DFT-r2SCAN predicts that a neutral vacant Mo site (next to 7 Ge and 2 Si) in Mo₃TaSi₂Ge₆ (Pm) (24-atom supercell, referenced to the pure elements) has a ΔEf of 3.09 eV. MVS gives substitutional I on the Te site in Cs₆OTe₂ (P3̄) (1-in-6 replacement) (remark: doubtful) a net spin magnetization integrated over the cell of 0.977 μB. rev-vdW-DF2 predicts that Zr₄InN (zirconium indium nitride) (P2/m) (remark: doubtful: the average over energy may be far from the value at the Fermi level itself, and can even change the other way) has an electronic DOS in a window of about ±0.4 eV centered on the Fermi energy of 0.750 states/eV per atom. PBEsol+DMFT predicts that a neutral vacant Ta site (11-fold site) in TaRuB (tantalum ruthenium boride) (Pmma) (simulation box of 36 atoms) has a highest long-lived on-site d-electron moment in the paramagnetic (PM) phase of 0.102 μB and a maximum equal-time d-shell moment of 1.514 μB.